When Se3Sn (P2_1/m) is calculated with r2SCAN+rVV10, the color coordinate L* is 75, the a* coordinate in CIELAB color space is -2, the CIELAB b* (+ yellow, − blue) is -1 and the C* is 2. When CdCu2GeS3Te (Cm) is calculated with r2SCAN meta-GGA, the m*_DOS (electrons) is 0.12 mₑ, the effective density of states for electrons at T = 300 K is 1.1e+18 cm⁻³, the energy of the next conduction band above the lowest one is 1.42 eV, the valence-band hole effective mass is 0.74 mₑ, the density-of-states mass m_d* for holes is 1.4 mₑ and the VB effective density of states at 300 K is 4.3e+19 cm⁻³. We ran r2SCAN meta-GGA on Ir4Sc3Y (P4/mmm) and found that its density of states at the Fermi level with spin-orbit coupling is 0.28 per eV per atom and its SOC-corrected cohesive energy is 6.21 eV per atom. We ran r2SCAN meta-GGA on beta-erbium dihydride (Fm-3m) and found that its mean Bader charge on erbium atoms is 1.66 e and its mean Bader charge on hydrogen atoms is -0.83 e. When K3La2SmTe6 (C2/m) is calculated with r2SCAN+rVV10, the enthalpy of formation is -1.7 eV per atom. When ScSn2Zr3 (P-4m2) is calculated with r2SCAN meta-GGA, the maximum sphere-projected spin moment is 0.61 μ_B. We ran r2SCAN+rVV10 shifted to the HSE06 gap on Cl6OsSr (R-3m) and found that its RI (long-wavelength limit) is 2.12, its clamped-ion dielectric permittivity ε(∞) is 4.48, its optical constant n at 589 nm is 2.28, its long-wavelength birefringence is 0.067, its birefringence at a wavelength of 589 nm is 0.049 and its E_onset (direct absorption, α = 1/μm) is 1.76 eV. When cobalt(II) hydrogencyanamide (Pnnm) is calculated with r2SCAN meta-GGA, the mean Bader basin volume V_Bader of Co is 9.4 Å3, the mean Bader basin volume V_Bader of C is 7.0 Å3, the mean Bader basin volume V_Bader of N is 15.6 Å3 and the mean Bader basin volume V_Bader of H is 3.4 Å3.